Computed values

1. InGa$_{2}$AlSe$_{6}$ [R3, no. 146], uniaxial strain ε = -1% along [0001]: LDA (remark: doubtful: the k-mesh, or the interpolation on it, may be too coarse) near-Fermi-level density of states (DOS, window half-width ≈ 0.2 eV) 0.012 states/eV per atom